DFT results

Within r²SCAN+rVV10//rev-vdW-DF2, molybdenum acetylacetonate Mo(acac)3 on molybdenum (110) precovered with aluminum at 14.3 atoms/nm² (1.75 nm² cell, acac: acetylacetonate) (remark: the same calculation in rev-vdW-DF2 missed its lab check on clean surfaces; it binds differently on the clean surface) is found to have a ΔΔE_ads vs. clean surface (positive = weaker binding) of 6.64 eV. A gold dopant on a gallium site in cubic gallium monoarsenide (charge 0, spin 1, about C3v symmetry, nucleus: As with 3 Ga at 2.42 to 2.43 Å and 1 Au at 2.47 Å, 2.47 Å from the atom with the most spin) was studied in r²SCAN on HSE06 geometries (remark: the ground state is unsure; sensitive to the k-mesh; rough, as it's sensitive to the k-mesh), where its quadrupole coupling constant e²qQ/h of ⁷⁵As equals -51.6 MHz. The O atom (of those within 4 Å) whose 1s level changes most at an O vacancy (charge 0) in amorphous In-Ga-Zn oxide (In:Ga:Zn = 4:1:1) was studied in r²SCAN with a full core hole (remark: such values missed their lab check; a learned potential made the glass; some sites may ionize in a larger cell; some sites aren't minima in HSE06; some sites include a lasting rearrangement of the glass), where its average defect-induced shift in the absorption onset of the O K edge, same atom with and without the defect, for the 3 absorbing sites bonded to 3 In equals -0.14 eV, its avg. O K-edge XAS ΔE_onset (3 sites bonded to 3 In + 1 Zn, ref. same atom without defect) equals -0.70 eV, its average defect-induced shift in the absorption onset of the O K edge, same atom with and without the defect, for the 6 absorbing sites bonded to 4 In equals -0.36 eV, its defect-induced shift of the O K-edge XANES centroid for the same atom (mean of 25 sites) equals -0.10 eV, its minimum signed shift among 25 sites of the O K-edge NEXAFS centroid from that of the same atom in the defect-free cell equals -0.36 eV and its highest value over 25 sites of the oxygen K-edge X-ray absorption centroid shift, referenced to the same atom without the defect equals 0.31 eV. Within r²SCAN+rVV10, an I atom (bonded to 3 Pt of the surface; one of 2 alike) of reacted SiH2I2 (split into SiH (on Pt), H (on Pt) and 2 × I (on Pt)) on bare Pt(111) (coverage 0.94 per nm²) (remark: other products may be lower) is found to have a length of the shortest bond from iodine to surface platinum of 2.69 Å, a longest I–Pt(surf) bond length of 2.70 Å and a height relative to the topmost heavy atom of the surface before adsorption of 2.1 Å. a-InGaZnO4 with interstitial O (at a site where it rests at charge 0 as a peroxide ion, with O bonded to Ga at 2.05 Å, and O bonded to In at 2.15 Å, In at 2.21 Å, In at 2.65 Å) was studied in r²SCAN (remark: a learned potential made the glass; not checked against measurements, and a related check on crystals missed; a single hole may be bound too weakly; one site in one model; includes a lasting rearrangement of the glass), where its charge-state transition level (-/2-) under the CBM equals 0.68 eV and its charge-state transition level (-/2-) referenced to the VBM equals 0.70 eV. Within RPBE on rescaled rev-vdW-DF2 geometries, inward hopping of O at the Si termination of NbSi2(10-12) (1.0 O atoms per nm², from the lowest-energy adsorption site to the lowest-energy subsurface site at depth ≤ 2.15 Å) (remark: not checked against measurements; the saddle leads to a state with a displaced host atom) is found to have an overall energy barrier without zero-point correction of 2.22 eV. germanium (space group Fd-3m) substitutionally doped with zinc to 6.8×10²⁰ atoms/cm³ (1.56 atomic percent) (neutral dopants in a periodic supercell, lattice constants fixed at the undoped r2SCAN values, -43m site symmetry) was studied in r²SCAN (remark: not checked against measurements), where its average first-shell distance around zinc equals 2.405 Å, its Zn off-centering distance equals 0.00 Å and its mean undoped-host bond length at the substitution site equals 2.458 Å. Within r²SCAN, a Ga atom (with a share of the trapped electrons; neighbours O at 1.89, 1.91 and 1.95 Å; nearest metal In at 2.66 Å; 1.62 Å from the defect) at an O vacancy holding one H (charge -1; as H on metal; the missing O was bonded to 3 In and 1 Ga; nearest metals Ga at 1.6 Å, In at 1.8 Å, In at 2.3 Å, In at 2.7 Å and In at 3.4 Å) in a-In–Ga–Zn–O with cation ratio In:Ga:Zn = 3:1:1 (remark: a learned potential made the glass; metals trap two of the electrons, and in HSE06 such forms are almost never as stable as charge +1) is found to have a change in s-orbital occupation in the atomic sphere relative to the same atom in the defect-free structure of 0.13. Within r²SCAN+rVV10, the etch step CCl4(g) → CCl3 (near the surface, with no covalent bond to it) + Cl (on 2 In), where the CCl3 is held as a cation (CCl4 breaking its C-Cl bond) on pristine (111) facet of bixbyite-phase In2O3 (supercell cross-section 1.78 nm²) is found to have a change in outward dipole moment per cell from the initial surface to the adsorbed products of 0.87 e Å. Within LAK on r²SCAN geometries, a Ga atom (bonded to 4 O; 3.60 Å from the defect) at an O vacancy (charge +2; the missing O was bonded to 3 Ga; nearest metals Ga at 1.9 Å, Ga at 2.8 Å, Ga at 2.9 Å, Ga at 3.1 Å and Ga at 3.6 Å) in Ga-Zn-O in the amorphous phase (Ga:Zn at. ratio 5:1) (remark: such values missed their lab check; a learned potential made the glass; includes a lasting rearrangement of the glass) is found to have a ⁷¹Ga QCC (C_Q) of -15.9 MHz. aqueous [In(C6H4O2)2(H2O)2]⁻ + C6H4O2²⁻ ⇌ [In(C6H4O2)3]³⁻ + 2 H2O (ligand, in any protonation state: catecholate) was studied in ωB97M-V/SMD//B3LYP-D4 with no outer waters (remark: this method missed its lab check; the method's mean absolute error on like measurements is 9.3 log units), where its log stability constant (log₁₀ K) at 25 °C equals 20.2 and its standard reaction free energy ΔG° at 25 °C equals -115.5 kJ/mol. Within GGA-PBEsol, a Janus monolayer of SnS-type Pb2STe with the PbS half above and the PbTe half below (homogeneous polarization reversal with the lattice held fixed) (remark: not checked against measurements) is found to have a switching barrier Eb of 23.07 meV per 4-atom cell. A Ga atom (bonded to 4 O at 1.80 to 1.93 Å) in a-In–Ga–Zn–O with cation ratio In:Ga:Zn = 1:3:6 (quenched, defect-free, sample ID 6) was studied in r²SCAN (remark: such values missed their lab check; a learned potential made the glass), where its ⁷¹Ga QCC (C_Q) equals -21.2 MHz and its electric field gradient asymmetry parameter equals 0.56. The magnesium–oxygen complex (Mg_Si–O_i) in β-trisilicon tetranitride (charge -1, spin 1/2, about Cs symmetry, nucleus: Si with 4 N at 1.71 to 1.79 Å, 2.5 Å from the atom with the most spin, mean of 2 alike) was studied in DD-PBE0 on HSE06 geometries (remark: the isotropic part lacks core polarization), where its ²⁹Si a_iso equals -3.51 MHz and its anisotropic ²⁹Si hyperfine constant b (A∥ = a + 2b) equals -2.41 MHz. The ligand transfer F* + BCl3 → Cl* + BFCl2, which hands Cl to a top Sc atom (originally bonded to 5 F; already with 1 Cl in place of as many F) on fivefold-coordinated site on ScF3(100) (1.62 nm^2 surface supercell) was studied in rev-vdW-DF2//r²SCAN+rVV10 (remark: not checked against measurements; other bonds change too; the product has a lower form), where its net reaction energy including product desorption, relative to the separated reactants equals 0.17 eV and its desorption energy (E_des) of the gas-phase product equals 0.46 eV. CH3CHCH* → CH2CHCH* + H* on Rh(100) was studied in r²SCAN+rVV10//rev-vdW-DF2 (remark: the same calculation in rev-vdW-DF2 missed its lab check), where its Ea from the adsorbed reactant equals 0.24 eV. The reaction La* + 3 Cl* + 2 HCOOH(g) → La vacancy + LaCl(HCOO)2(g) + 2 HCl(g) at a top La atom (originally bonded to 8 Cl) on LaCl3(10-10) (1.96 nm² cell) was studied in r²SCAN+rVV10 (remark: this method missed its lab check on which materials etch), where its total reaction energy per atom removed equals 4.58 eV. The magnesium–tungsten complex (Mg_Hf–W_Hf) in hafnium zirconate in Pc, #7 (polar orthorhombic phase, Hf and Zr in alternate (001) planes, charge -2, spin 1, about C1 symmetry, nucleus: Mg with 6 O at 2.07 to 2.30 Å, part of the defect, 3.57 Å from the atom with the most spin) was studied in DD-PBE0 on HSE06 geometries, where its Voronoi spin population of the atom equals 0.003 electrons. An O atom (bonded to 3 Ga at 1.86 to 1.96 Å) in amorphous Ga2O3 (defect-free, quenched sample 7) was studied in r²SCAN (remark: such values missed their lab check; a learned potential made the glass), where its ¹⁷O NMR quadrupolar coupling parameter C_Q equals 5.07 MHz and its electric field gradient asymmetry parameter equals 0.35. The band of the Si-O stretch of OH bonded to Si (mixed with the motion of the slab's own bonds; the lower in wavenumber of 2 such; one mode per cell) at the reacting site after the step O-H* + O-HfI3* → (O)2HfI2* + HI (earlier: HfI4 binds at O-H and loses I as HI) on amorphous SiO2 surface with 4.1 OH groups per nm² (supercell cross-section 1.5 nm²) was studied in r²SCAN+rVV10 (remark: such values missed their lab check in r2SCAN+rVV10; one small patch, and a learned potential made the glass; the product may have lower forms), where its harmonic frequency equals 952 cm⁻¹ and its harmonic frequency ω of the deuterated analog (D for H) equals 929 cm⁻¹. Within r²SCAN, an O atom (bonded to 3 Ga and 1 Zn; to 2 Ga and 1 Zn without the defect; 3.31 Å from the defect) at an O vacancy (charge 0; the missing O was bonded to 1 In and 2 Ga; nearest metals Ga at 1.8 Å, In at 1.8 Å, Ga at 2.8 Å, Ga at 3.3 Å and Zn at 3.3 Å) in a-In–Ga–Zn–O with cation ratio In:Ga:Zn = 1:3:2 (remark: such values missed their lab check; a learned potential made the glass) is found to have a ¹⁷O NMR quadrupolar coupling parameter C_Q of -3.52 MHz and an electric field gradient asymmetry parameter of 0.84. Within PBEsol on HSE06 geometries, the nitrogen–nitrogen complex (N_O–N_O) in ferroelectric orthorhombic hafnium(IV) oxide (charge -1, spin 1/2, on the O site with 3 Hf at a mean 2.10 Å and the O site with 4 Hf at a mean 2.18 Å, about C1 symmetry, nucleus: O with 3 Hf at 2.02 to 2.16 Å, 2.71 Å from the atom with the most spin) (remark: this charge is never the stable one; the electron may be partly the host's own) is found to have a ¹⁷O Fermi contact term of -6.81 MHz, an A_dip(¹⁷O) (A∥ = A_iso + 2A_dip) of -5.89 MHz, a ¹⁷O quadrupole coupling constant of 1.61 MHz and a Voronoi spin population of the atom of 0.036 electrons. gaseous CoHBr(CO)3 was studied in ωB97M-V//ωB97X-D3(BJ), where its spin multiplicity M of the ground electronic state equals 2. Within r²SCAN, the gallium–fluorine complex (Ga_Zr–F_i) in monoclinic zirconium(IV) oxide in P21/c, #14 (q = -2, 3-fold coordinated O site, host O–Zr bond lengths 2.05–2.16 Å) (remark: such values missed their lab check) is found to have an O 1s binding energy shift relative to defect-free bulk in the initial-state approximation (single atom 3.2 Å from the defect centre) of -0.49 eV, an O 1s binding energy shift relative to defect-free bulk in the initial-state approximation (single atom 3.3 Å from the defect centre) of -0.37 eV, an O 1s binding energy shift relative to defect-free bulk in the initial-state approximation (single atom 3.5 Å from the defect centre) of -0.49 eV, an oxygen 1s initial-state core-level shift (CLS) in binding energy with respect to the pristine crystal, for the one atom with the lower value among 2 inequivalent types 3.8 Å from the center of the defect of -0.62 eV, an O 1s BE shift vs. defect-free bulk in the initial-state approximation (single atom 3.8 Å from the defect centre, higher-valued of 2 environments at this distance) of -0.15 eV and an O 1s binding energy shift relative to defect-free bulk in the initial-state approximation (single atom 4.0 Å from the defect centre) of -0.50 eV. Within r²SCAN, Fe_i in a-SiCN:H ([H] = 39 at.%) (charge state -1, averaged over the lowest-energy site in each cell) (remark: this method missed its lab check; the glass is a bond-switching model) is found to have a d_min(Fe–X), X = any neighbouring atom of 1.75 Å. Within r²SCAN ΔSCF on r²SCAN+rVV10 geometries, a Si atom (bonded to 2 O and 2 C) of intact adsorbed SiMe2(OMe)2 on clean Cu(111) surface (θ = 1.14 nm⁻²) (remark: not checked against measurements) is found to have an initial-state part of the Si 2p3/2 shift (relative to Si bonded to 2 O and 2 C in gaseous SiMe2(OMe)2, after adding the adsorbate-free surface's work function) of 2.02 eV. Within r²SCAN on HSE06 geometries, Cd on C's site in C in Fd-3m (charge 0, spin 1, about C3v symmetry, nucleus: C with 4 C at 1.52 to 1.54 Å, 3.68 Å from the atom with the most spin, mean of 6 alike) is found to have a Voronoi spin population of the atom of 0.010 electrons. Within r²SCAN, a Ga atom (bonded to 4 O and 1 H; to 4 O without the defect; 1.78 Å from the defect) at an O vacancy holding one H (charge +1; as H on metal; the missing O was bonded to 1 Ga and 2 Zn; nearest metals Zn at 2.0 Å, Ga at 2.1 Å, Zn at 2.3 Å, Ga at 2.9 Å and Ga at 3.2 Å) in Ga-Zn-O in the amorphous phase (Ga:Zn at. ratio 1:1) (remark: such values missed their lab check; a learned potential made the glass; the sign means little, as η is near 1) is found to have a ⁷¹Ga QCC (C_Q) of 22.4 MHz and an electric field gradient asymmetry parameter of 0.93. An O atom (bonded to 2 Si at 1.60 to 1.72 Å with an angle of 149°; 2.4 Å from the defect's centre; 0.2 Å into the Si from the interface) at interstitial H (charge -1; 0.1 Å into the amorphous Si4O5N2 from the interface) in a stack of Si4O5N2 on Si(001) was studied in r²SCAN ΔSCF on HSE06 geometries (remark: atoms' shifts narrowly missed their lab check; one small model of the interface), where its XPS binding-energy shift of O 1s from the same atom's defect-free value equals -0.77 eV. the reaction HfCpCl3* + H* → HfCl3* + CpH* on Hf/N-terminated HfN(100) was studied in rev-vdW-DF2 (remark: this method puts whole depositions too far uphill), where its ΔE of reaction with adsorbates at infinite separation equals 1.07 eV. A ruthenium dopant on a zinc site in zincite (zinc monoxide) was studied in r²SCAN (remark: this charge state isn't settled), where its closest ruthenium–oxygen distance, charge state +3 equals 1.82 Å, its displacement of Ru from the lattice site in charge state +3 equals 0.32 Å, its closest ruthenium–oxygen distance, charge state +2 equals 1.90 Å, its displacement of Ru from the lattice site in charge state +2 equals 0.32 Å, its closest ruthenium–oxygen distance, charge state +1 equals 1.99 Å and its displacement of Ru from the lattice site in charge state +1 equals 0.34 Å. Within HSE, a fluorine dopant on an oxygen site in sinoite (disilicon dinitride oxide) (spin magnetic moments of 1 and 0 μB in charge states 0 and -1, respectively, metastable in charge state 0) (remark: one charge is never the lowest (negative U); it has rearranged away from the named sites; one vibration describes it poorly; such values missed their lab check) is found to have a Huang–Rhys factor in charge state 0, starting from the geometry of charge state -1 of 85, a ħΩ (charge 0, 0/-1 configuration coordinate) of 22 meV, a Huang–Rhys factor in charge state -1, starting from the geometry of charge state 0 of 77, a ħΩ (charge -1, 0/-1 configuration coordinate) of 40 meV and a full width at half maximum of the emission band at 0 K for hole capture at charge -1 of 0.57 eV.